Computed values

* Na2Sn5Bi in I4/mmm: MACE-MPA-0 (machine-learned potential) (remark: doubtful: the cell and its end members may not have kept one structure) ΔE_mix vs. Pm3̄m NaSn₃ and Pm3̄m NaBi₃ 2.910 meV atom⁻¹